Simulation summary

r²SCAN gives Hf4CN [Imma] a crystal density of 12.91 g/cm^3, a signed distance to the hull of all other phases (positive above) of 52 meV atom⁻¹, a crystal binding energy relative to isolated atoms of 7.34 eV/atom and a N(EF) of 0.61 per eV per atom. r²SCAN predicts that Sc4SbS2 [Cmcm, no. 63] has a magnetic moment per atom of 0.00 Bohr magnetons per atom.